Relaxed structures from a DFT study of the etch step (*Si)3CF + H(g) → (*Si)2CHF + *Si• (H• breaking the C-Si back bond, from the C side) on 4H-SiC(000-1), with one F on each top C atom

They can include metastable forms, forms that only their symmetry keeps from distorting, and reference structures, such as a clean host or a free molecule. Many lattices were held, and may come from another functional. Learned potentials proposed many of the starting structures, and made any amorphous part.

A slab (48 C, 12 F, 13 H and 48 Si atoms, net moment 1 μB), relaxed in r2SCAN+rVV10 with the first 36 atoms held:
121
Lattice="10.6518 0 0 -5.3259 9.2248 0 0 0 25" pbc="T T F"
H 0 0 6
H 5.326 0 6
H 2.663 1.537 6
H 7.989 1.537 6
H 0 3.075 6
H 5.326 3.075 6
H -2.663 4.612 6
H 2.663 4.612 6
H 0 6.15 6
H 5.326 6.15 6
H -2.663 7.687 6
H 2.663 7.687 6
Si 0 0 7.491
Si 5.326 0 7.491
Si 2.663 1.537 7.491
Si 7.989 1.537 7.491
Si 0 3.075 7.491
Si 5.326 3.075 7.491
Si -2.663 4.612 7.491
Si 2.663 4.612 7.491
Si 0 6.15 7.491
Si 5.326 6.15 7.491
Si -2.663 7.687 7.491
Si 2.663 7.687 7.491
C 3.551 0 8.114
C 8.877 0 8.114
C 0.888 1.537 8.114
C 6.214 1.537 8.114
C -1.775 3.075 8.114
C 3.551 3.075 8.114
C 0.888 4.612 8.114
C 6.213 4.612 8.114
C -1.775 6.15 8.114
C 3.551 6.15 8.114
C -4.438 7.687 8.114
C 0.888 7.687 8.114
Si 3.551 0 10.005
Si 8.877 0 10.005
Si 0.888 1.538 10.005
Si 6.214 1.537 10.004
Si -1.775 3.075 10.005
Si 3.55 3.076 10.007
Si 0.889 4.612 10.007
Si 6.213 4.613 10.005
Si -1.775 6.15 10.005
Si 3.55 6.148 10.007
Si -4.438 7.688 10.005
Si 0.888 7.687 10.005
C 0 0 10.64
C 5.326 -0.001 10.639
C 2.664 1.536 10.638
C 7.989 1.537 10.64
C -0.001 3.075 10.639
C 5.327 3.074 10.637
C -2.663 4.612 10.64
C 2.663 4.612 10.647
C -0.001 6.15 10.639
C 5.326 6.151 10.639
C -2.663 7.687 10.64
C 2.664 7.688 10.639
Si 5.326 -0.001 12.522
Si 2.66 1.536 12.522
Si 7.989 1.537 12.525
Si 0 3.072 12.524
Si 5.328 3.076 12.52
Si -2.662 4.613 12.523
Si 2.662 4.612 12.542
Si 5.329 6.149 12.523
Si 0 6.152 12.523
Si -2.663 7.688 12.524
Si 2.661 7.688 12.524
Si 5.325 9.224 12.525
C 4.438 1.538 13.147
C 1.769 3.063 13.149
C 4.452 4.611 13.148
C 1.769 6.16 13.148
C 7.101 0.001 13.152
C 9.763 1.536 13.153
C 7.102 3.074 13.152
C -0.887 4.612 13.152
C -3.548 6.15 13.151
C -0.889 7.689 13.153
C 4.438 7.686 13.153
C -3.551 9.223 13.153
Si 1.774 0.001 15.048
Si -0.888 1.538 15.048
Si 4.436 1.535 15.038
Si 7.103 3.076 15.044
Si -0.887 4.613 15.047
Si -3.551 6.151 15.045
Si -0.888 7.687 15.048
Si 4.437 7.687 15.049
Si 1.775 9.224 15.047
Si 1.775 3.08 15.062
Si 4.429 4.617 15.058
Si 1.776 6.148 15.061
C 2.66 4.614 15.49
C -0.001 0.001 15.661
C 5.325 0.002 15.657
C 2.665 1.538 15.66
C 7.987 1.538 15.66
C -0.002 3.076 15.664
C 5.323 3.074 15.657
C 7.987 4.613 15.658
C 5.327 6.15 15.662
C -0.002 6.15 15.663
C -2.664 7.688 15.66
C 2.662 7.688 15.664
F 0.004 0.002 17.081
F 5.323 0.009 17.078
F 2.69 1.534 17.083
F 7.986 1.539 17.081
F 5.338 3.049 17.093
F -0.001 3.078 17.084
F 7.982 4.61 17.079
F 0 6.145 17.083
F 5.333 6.145 17.083
F -2.663 7.686 17.081
F 2.667 7.686 17.084
F 3.107 4.315 18.123
H 3.853 3.763 18.173

A slab (48 C, 12 F, 13 H and 48 Si atoms, net moment 1 μB), relaxed in r2SCAN+rVV10 with the first 36 atoms held:
121
Lattice="10.6518 0 0 -5.3259 9.2248 0 0 0 25" pbc="T T F"
H 0 0 6
H 5.326 0 6
H 2.663 1.537 6
H 7.989 1.537 6
H 0 3.075 6
H 5.326 3.075 6
H -2.663 4.612 6
H 2.663 4.612 6
H 0 6.15 6
H 5.326 6.15 6
H -2.663 7.687 6
H 2.663 7.687 6
Si 0 0 7.491
Si 5.326 0 7.491
Si 2.663 1.537 7.491
Si 7.989 1.537 7.491
Si 0 3.075 7.491
Si 5.326 3.075 7.491
Si -2.663 4.612 7.491
Si 2.663 4.612 7.491
Si 0 6.15 7.491
Si 5.326 6.15 7.491
Si -2.663 7.687 7.491
Si 2.663 7.687 7.491
C 3.551 0 8.114
C 8.877 0 8.114
C 0.888 1.537 8.114
C 6.214 1.537 8.114
C -1.775 3.075 8.114
C 3.551 3.075 8.114
C 0.888 4.612 8.114
C 6.213 4.612 8.114
C -1.775 6.15 8.114
C 3.551 6.15 8.114
C -4.438 7.687 8.114
C 0.888 7.687 8.114
Si 3.551 0 10.005
Si 8.877 0 10.005
Si 0.888 1.538 10.005
Si 6.214 1.537 10.004
Si -1.775 3.075 10.005
Si 3.551 3.075 10.005
Si 0.888 4.612 10.005
Si 6.214 4.612 10.005
Si -1.775 6.15 10.005
Si 3.551 6.15 10.005
Si -4.438 7.687 10.005
Si 0.888 7.687 10.005
C 0 0 10.639
C 5.326 0 10.638
C 2.663 1.537 10.639
C 7.989 1.537 10.639
C 0 3.075 10.639
C 5.326 3.075 10.639
C -2.663 4.613 10.639
C 2.663 4.612 10.638
C 0 6.15 10.639
C 5.326 6.15 10.639
C -2.663 7.687 10.639
C 2.663 7.687 10.639
Si 0 0 12.522
Si 5.326 0 12.521
Si 2.663 1.538 12.522
Si 7.989 1.538 12.522
Si 0 3.075 12.523
Si 5.326 3.075 12.522
Si -2.663 4.613 12.522
Si 2.663 4.612 12.522
Si 0 6.15 12.522
Si 5.326 6.15 12.523
Si -2.663 7.687 12.523
Si 2.663 7.687 12.522
C 1.776 0 13.15
C 7.102 0 13.149
C -0.887 1.537 13.149
C 4.439 1.537 13.149
C 1.776 3.075 13.149
C 7.102 3.075 13.149
C 4.438 4.612 13.149
C 1.776 6.15 13.149
C -0.887 7.687 13.149
C 4.439 7.687 13.15
C -0.887 4.612 13.15
C -3.55 6.15 13.15
Si 1.776 0 15.045
Si 7.102 0 15.044
Si -0.887 1.538 15.044
Si 4.439 1.538 15.043
Si 1.776 3.075 15.044
Si 7.102 3.075 15.044
Si -0.887 4.613 15.045
Si 4.439 4.612 15.044
Si -3.55 6.15 15.046
Si 1.776 6.15 15.044
Si -0.887 7.687 15.044
Si 4.439 7.687 15.045
C 0.001 0 15.656
C 5.327 0 15.654
C 2.664 1.538 15.656
C 7.989 1.538 15.654
C 0.001 3.075 15.656
C 5.327 3.075 15.654
C -2.662 4.612 15.659
C 2.663 4.613 15.655
C 5.326 6.15 15.656
C 0.001 6.15 15.656
C -2.662 7.688 15.657
C 2.663 7.687 15.656
F 0.001 0 17.076
F 5.327 0.001 17.074
F 2.666 1.54 17.075
F 7.99 1.538 17.074
F 0.001 3.074 17.075
F 5.327 3.075 17.075
F -2.662 4.612 17.078
F 2.663 4.614 17.076
F 5.326 6.149 17.076
F 0.002 6.15 17.076
F -2.661 7.688 17.076
F 2.663 7.687 17.076
H 3.897 3.728 19.479

A slab (48 C, 12 F, 13 H and 48 Si atoms, net moment 1 μB), relaxed in r2SCAN+rVV10 with the first 36 atoms held:
121
Lattice="10.6518 0 0 -5.3259 9.2248 0 0 0 25" pbc="T T F"
H 0 0 6
H 5.326 0 6
H 2.663 1.537 6
H 7.989 1.537 6
H 0 3.075 6
H 5.326 3.075 6
H -2.663 4.612 6
H 2.663 4.612 6
H 0 6.15 6
H 5.326 6.15 6
H -2.663 7.687 6
H 2.663 7.687 6
Si 0 0 7.491
Si 5.326 0 7.491
Si 2.663 1.537 7.491
Si 7.989 1.537 7.491
Si 0 3.075 7.491
Si 5.326 3.075 7.491
Si -2.663 4.612 7.491
Si 2.663 4.612 7.491
Si 0 6.15 7.491
Si 5.326 6.15 7.491
Si -2.663 7.687 7.491
Si 2.663 7.687 7.491
C 3.551 0 8.114
C 8.877 0 8.114
C 0.888 1.537 8.114
C 6.214 1.537 8.114
C -1.775 3.075 8.114
C 3.551 3.075 8.114
C 0.888 4.612 8.114
C 6.213 4.612 8.114
C -1.775 6.15 8.114
C 3.551 6.15 8.114
C -4.438 7.687 8.114
C 0.888 7.687 8.114
Si 3.554 0.004 9.993
Si 8.874 0.003 10.009
Si 0.886 1.541 10.009
Si 6.218 1.539 10.008
Si -1.775 3.075 10.01
Si 3.556 3.077 10.007
Si 0.885 4.61 10.008
Si 6.217 4.611 10.006
Si -1.776 6.146 10.006
Si 3.545 6.149 9.993
Si -4.44 7.69 10
Si 0.883 7.683 10.007
C -0.001 0.002 10.641
C 5.325 0.001 10.632
C 2.666 1.538 10.633
C 5.335 3.076 10.65
C 2.663 4.614 10.632
C -0.005 6.142 10.65
C 5.316 6.15 10.615
C -2.658 7.696 10.615
C 2.661 7.685 10.633
C 7.989 1.543 10.655
C -0.005 3.077 10.655
C -2.66 4.607 10.652
Si -0.002 0.003 12.525
Si 5.325 -0.001 12.51
Si 2.669 1.542 12.512
Si 7.989 1.546 12.549
Si -0.007 3.079 12.55
Si 5.342 3.078 12.54
Si -2.664 4.614 12.548
Si 2.665 4.613 12.51
Si -0.01 6.137 12.54
Si 5.307 6.161 12.483
Si -2.663 7.71 12.483
Si 2.656 7.684 12.512
C -3.572 6.187 13.046
C 1.779 0.007 13.143
C 4.444 1.539 13.145
C 1.787 3.077 13.131
C 4.442 4.618 13.137
C 1.771 6.145 13.145
C -0.894 7.687 13.136
C 4.43 7.688 13.143
C 1.768 9.216 13.131
C -0.885 1.534 13.176
C 7.111 3.089 13.225
C -0.904 4.611 13.225
Si -3.577 6.196 14.887
Si 4.453 1.528 15.036
Si 1.801 3.059 15.013
Si 4.442 4.603 15.024
Si 1.776 6.132 15.036
Si -0.881 7.679 15.023
Si 4.443 7.677 15.036
Si -3.544 9.215 15.036
Si 1.777 9.195 15.012
Si -0.879 1.523 15.078
Si 7.117 3.077 15.171
Si -0.898 4.6 15.171
C 2.684 1.517 15.649
C 2.672 4.599 15.638
C 5.348 6.129 15.62
C -2.656 7.658 15.619
C 2.671 7.659 15.649
C 0.007 9.21 15.637
C 7.987 1.468 15.664
C 0.061 3.042 15.665
C 5.314 3.075 15.681
C 0.006 6.16 15.68
C -5.312 9.202 15.668
C -2.477 4.29 16.217
H -2.978 5.156 16.677
F 5.442 6.112 17.032
F -2.687 7.568 17.032
F 7.922 1.223 17.064
F 2.703 1.509 17.065
F 0.306 2.976 17.065
F 5.253 3.087 17.099
F 2.693 4.611 17.057
F 0.026 6.22 17.099
F 2.666 7.64 17.065
F -5.296 9.175 17.087
F -0.012 9.199 17.056
F -2.062 3.57 17.372

A slab (48 C, 12 F, 13 H and 48 Si atoms, net moment 1 μB), relaxed in r2SCAN+rVV10 with the first 36 atoms held:
121
Lattice="10.6518 0 0 -5.3259 9.2248 0 0 0 25" pbc="T T F"
H 0 0 6
H 5.326 0 6
H 2.663 1.537 6
H 7.989 1.537 6
H 0 3.075 6
H 5.326 3.075 6
H -2.663 4.612 6
H 2.663 4.612 6
H 0 6.15 6
H 5.326 6.15 6
H -2.663 7.687 6
H 2.663 7.687 6
Si 0 0 7.491
Si 5.326 0 7.491
Si 2.663 1.537 7.491
Si 7.989 1.537 7.491
Si 0 3.075 7.491
Si 5.326 3.075 7.491
Si -2.663 4.612 7.491
Si 2.663 4.612 7.491
Si 0 6.15 7.491
Si 5.326 6.15 7.491
Si -2.663 7.687 7.491
Si 2.663 7.687 7.491
C 3.551 0 8.114
C 8.877 0 8.114
C 0.888 1.537 8.114
C 6.214 1.537 8.114
C -1.775 3.075 8.114
C 3.551 3.075 8.114
C 0.888 4.612 8.114
C 6.213 4.612 8.114
C -1.775 6.15 8.114
C 3.551 6.15 8.114
C -4.438 7.687 8.114
C 0.888 7.687 8.114
Si 3.551 0 10.005
Si 8.877 0 10.005
Si 0.888 1.538 10.005
Si 6.214 1.538 10.005
Si -1.775 3.075 10.005
Si 3.551 3.075 10.005
Si 0.888 4.612 10.005
Si 6.214 4.612 10.005
Si -1.775 6.15 10.005
Si 3.551 6.15 10.005
Si -4.438 7.687 10.005
Si 0.888 7.687 10.005
C 0 0 10.639
C 5.326 0 10.639
C 2.663 1.538 10.639
C 7.989 1.538 10.639
C 0 3.075 10.639
C 5.326 3.075 10.639
C -2.663 4.612 10.639
C 2.663 4.613 10.639
C 0 6.15 10.639
C 5.326 6.15 10.639
C -2.663 7.687 10.639
C 2.663 7.687 10.639
Si 0 0 12.522
Si 5.326 0 12.522
Si 2.663 1.538 12.523
Si 7.989 1.538 12.523
Si 0 3.075 12.523
Si 5.326 3.075 12.523
Si -2.663 4.613 12.523
Si 2.663 4.613 12.522
Si 0 6.15 12.523
Si 5.326 6.15 12.523
Si -2.663 7.687 12.523
Si 2.663 7.688 12.523
C 7.101 0 13.15
C -0.887 1.538 13.15
C 4.438 1.538 13.15
C 1.776 3.075 13.15
C 4.438 4.612 13.149
C 1.776 6.15 13.15
C 4.438 7.688 13.15
C 1.775 0 13.15
C 7.101 3.075 13.15
C -0.888 4.613 13.15
C -3.55 6.15 13.15
C -0.887 7.687 13.15
Si 1.775 0 15.045
Si 7.101 0 15.045
Si -0.887 1.538 15.044
Si 4.438 1.538 15.045
Si 1.775 3.076 15.045
Si 7.101 3.076 15.045
Si -0.888 4.613 15.045
Si 4.438 4.613 15.044
Si -3.55 6.15 15.046
Si 1.776 6.15 15.045
Si -0.888 7.688 15.045
Si 4.438 7.688 15.044
C 0 0.001 15.657
C 5.326 0.001 15.656
C 2.663 1.538 15.656
C 7.989 1.538 15.656
C 0 3.075 15.656
C 5.326 3.075 15.656
C -2.663 4.612 15.658
C 2.663 4.613 15.657
C 0 6.15 15.656
C 5.325 6.15 15.655
C -2.663 7.688 15.658
C 2.663 7.688 15.657
F 0 0.001 17.076
F 5.326 0 17.076
F 2.664 1.537 17.076
F 7.99 1.539 17.076
F 0.001 3.074 17.076
F 5.326 3.074 17.076
F -2.661 4.611 17.078
F 2.665 4.613 17.076
F 0.002 6.15 17.076
F 5.324 6.15 17.075
F -2.663 7.686 17.078
F 2.663 7.688 17.077
H 6.864 5.79 19.398

A slab (48 C, 12 F, 13 H and 48 Si atoms, net moment 1 μB), relaxed in r2SCAN+rVV10 with the first 36 atoms held:
121
Lattice="10.6518 0 0 -5.3259 9.2248 0 0 0 25" pbc="T T F"
H 0 0 6
H 5.326 0 6
H 2.663 1.537 6
H 7.989 1.537 6
H 0 3.075 6
H 5.326 3.075 6
H -2.663 4.612 6
H 2.663 4.612 6
H 0 6.15 6
H 5.326 6.15 6
H -2.663 7.687 6
H 2.663 7.687 6
Si 0 0 7.491
Si 5.326 0 7.491
Si 2.663 1.537 7.491
Si 7.989 1.537 7.491
Si 0 3.075 7.491
Si 5.326 3.075 7.491
Si -2.663 4.612 7.491
Si 2.663 4.612 7.491
Si 0 6.15 7.491
Si 5.326 6.15 7.491
Si -2.663 7.687 7.491
Si 2.663 7.687 7.491
C 3.551 0 8.114
C 8.877 0 8.114
C 0.888 1.537 8.114
C 6.214 1.537 8.114
C -1.775 3.075 8.114
C 3.551 3.075 8.114
C 0.888 4.612 8.114
C 6.213 4.612 8.114
C -1.775 6.15 8.114
C 3.551 6.15 8.114
C -4.438 7.687 8.114
C 0.888 7.687 8.114
Si 8.876 0.001 10.003
Si 0.883 1.544 10.004
Si 6.215 1.538 10.003
Si -1.77 3.081 10.009
Si 3.55 3.076 10.003
Si 0.878 4.612 10.01
Si 6.224 4.612 10.002
Si -1.771 6.143 10.009
Si 3.55 6.148 10.003
Si -4.436 7.687 10.002
Si 0.883 7.68 10.003
Si -1.776 9.224 10.003
C 0.001 0.001 10.635
C 5.327 -0.001 10.636
C 2.661 1.538 10.637
C 7.99 1.538 10.641
C 0.003 3.069 10.646
C 5.328 3.077 10.633
C 2.661 4.612 10.64
C 7.986 4.612 10.644
C 5.328 6.148 10.633
C 0.003 6.156 10.646
C -2.662 7.687 10.641
C 2.661 7.687 10.636
Si -0.002 0.006 12.511
Si 2.655 1.543 12.513
Si 7.989 1.544 12.521
Si 5.336 3.079 12.507
Si 2.652 4.612 12.519
Si 5.336 6.144 12.507
Si -2.663 7.68 12.521
Si 2.655 7.681 12.512
Si -0.003 9.218 12.511
Si -0.027 3.123 12.554
Si -2.601 4.612 12.551
Si -0.028 6.101 12.554
C 4.44 1.541 13.126
C 4.437 4.612 13.139
C 4.44 7.683 13.125
C 1.775 0 13.152
C 7.101 0 13.151
C -0.887 1.537 13.156
C 1.774 3.074 13.159
C 7.105 3.08 13.152
C -0.878 4.612 13.17
C -3.547 6.145 13.153
C 1.774 6.151 13.158
C -0.887 7.688 13.156
Si 7.099 0.005 15.034
Si 4.437 1.541 14.995
Si -0.888 1.56 15.031
Si 1.752 3.086 15.037
Si 7.123 3.112 15.028
Si 4.435 4.614 15.016
Si -3.53 6.114 15.03
Si 1.751 6.14 15.036
Si -0.889 7.667 15.031
Si 4.437 7.685 14.995
Si -3.553 9.222 15.035
C 5.316 3.07 15.636
C 5.314 6.153 15.637
C 5.301 0.006 15.654
C 2.656 1.536 15.653
C 7.972 1.551 15.659
C 2.649 4.612 15.663
C -2.681 7.672 15.659
C 2.655 7.687 15.652
C 5.3 9.217 15.653
C 0.025 3.001 15.827
C 7.871 4.612 15.805
C 0.024 6.223 15.829
Si -0.933 4.612 16.137
H 7.463 4.609 16.833
F 5.3 0.115 17.058
F 2.76 1.51 17.058
F 7.999 1.594 17.07
F 0.312 2.486 17.135
F 5.33 3.087 17.051
F 2.638 4.614 17.075
F 5.326 6.139 17.052
F 0.315 6.736 17.136
F -2.652 7.632 17.071
F 2.759 7.717 17.057
F 5.3 9.108 17.057
F -0.955 4.611 17.734

A slab (48 C, 12 F, 13 H and 48 Si atoms, net moment 1 μB), relaxed in r2SCAN+rVV10 with the first 36 atoms held:
121
Lattice="10.6518 0 0 -5.3259 9.2248 0 0 0 25" pbc="T T F"
H 0 0 6
H 5.326 0 6
H 2.663 1.537 6
H 7.989 1.537 6
H 0 3.075 6
H 5.326 3.075 6
H -2.663 4.612 6
H 2.663 4.612 6
H 0 6.15 6
H 5.326 6.15 6
H -2.663 7.687 6
H 2.663 7.687 6
Si 0 0 7.491
Si 5.326 0 7.491
Si 2.663 1.537 7.491
Si 7.989 1.537 7.491
Si 0 3.075 7.491
Si 5.326 3.075 7.491
Si -2.663 4.612 7.491
Si 2.663 4.612 7.491
Si 0 6.15 7.491
Si 5.326 6.15 7.491
Si -2.663 7.687 7.491
Si 2.663 7.687 7.491
C 3.551 0 8.114
C 8.877 0 8.114
C 0.888 1.537 8.114
C 6.214 1.537 8.114
C -1.775 3.075 8.114
C 3.551 3.075 8.114
C 0.888 4.612 8.114
C 6.213 4.612 8.114
C -1.775 6.15 8.114
C 3.551 6.15 8.114
C -4.438 7.687 8.114
C 0.888 7.687 8.114
Si 8.875 0.006 10.006
Si 0.887 1.535 9.998
Si 6.212 1.538 10.007
Si -1.777 3.077 10.008
Si 3.553 3.074 10.005
Si 0.885 4.612 10.001
Si 6.217 4.612 10.01
Si -1.778 6.147 10.008
Si 3.553 6.15 10.005
Si 0.887 7.689 9.998
Si 6.212 7.686 10.007
Si -1.777 9.218 10.006
C -0.001 0.001 10.635
C 2.662 1.533 10.632
C 7.984 1.543 10.649
C 0.001 3.069 10.625
C 5.329 3.075 10.646
C 2.662 4.612 10.63
C 5.329 6.149 10.646
C 0.001 6.155 10.625
C -2.668 7.681 10.649
C 2.662 7.691 10.632
C -0.001 9.223 10.635
C 7.988 4.612 10.656
Si -0.002 0.003 12.515
Si 2.662 1.53 12.511
Si 7.983 1.549 12.537
Si 0.014 3.073 12.502
Si 5.332 3.077 12.532
Si 2.66 4.612 12.506
Si 5.332 6.147 12.532
Si 0.014 6.151 12.502
Si -2.669 7.674 12.538
Si 2.662 7.694 12.511
Si -0.003 9.221 12.515
Si -2.643 4.612 12.556
C -0.89 1.542 13.143
C 4.434 1.531 13.135
C 1.784 3.067 13.132
C -0.839 4.612 13.111
C 4.43 4.612 13.139
C 1.784 6.156 13.132
C -0.89 7.682 13.144
C 4.434 7.693 13.135
C 7.097 0.004 13.151
C 7.105 3.09 13.205
C 7.105 6.134 13.205
C -3.555 9.22 13.151
Si 7.068 0.013 15.044
Si 4.387 1.516 15.018
Si 9.741 1.542 15.032
Si 1.759 3.069 15.016
Si -0.855 4.612 15.007
Si 4.393 4.612 15.022
Si 1.759 6.154 15.017
Si -0.911 7.682 15.033
Si 4.387 7.707 15.018
Si -3.583 9.21 15.045
Si 7.048 3.083 15.12
Si 7.049 6.139 15.12
C 5.289 0.001 15.647
C 2.617 1.522 15.65
C 5.235 3.048 15.634
C -0.006 3.061 15.631
C 2.627 4.612 15.637
C -0.006 6.163 15.632
C 5.235 6.175 15.634
C 2.617 7.701 15.65
C 5.289 9.222 15.646
C 7.972 1.546 15.678
C -2.679 7.676 15.679
C 7.427 4.611 16.165
F -1.922 4.611 16.815
F 0.066 3.036 17.045
H 6.759 4.61 17.034
F 0.066 6.188 17.045
F 5.295 0.007 17.067
F 2.65 1.533 17.067
F 7.999 1.517 17.097
F 5.186 3.022 17.061
F 2.646 4.612 17.057
F 5.187 6.201 17.061
F -2.652 7.705 17.098
F 2.65 7.691 17.067
F 5.294 9.216 17.067
